{"formula": "NaMnTiF6", "sg": "P42nm", "xc": "r2SCAN meta-GGA", "density [g/cm³]": 3.41, "energy above competing phases [meV/atom]": 6, "cohesive energy [eV/atom]": 4.86}